{"formula": "AlZrC2", "sg": "P4/mmm, #123", "xc": "hybrid DFT (HSE06)", "bulk elastic modulus [GPa]": 191}
{"formula": "W3C2", "sg": "R-3c, #167", "xc": "DFT (r2SCAN)", "calculated band-gap energy [eV]": 0.0}
{"formula": "In5AlN6", "sg": "P3m1", "xc": "hybrid DFT (HSE06)", "calculated E_g^dir [eV]": 1.072}
{"formula": "L12 Fe3Ge", "xc": "SevenNet-0 (machine-learned potential)", "remark": "without LO-TO splitting", "highest-frequency Γ mode without LO–TO splitting [cm⁻¹]": 209}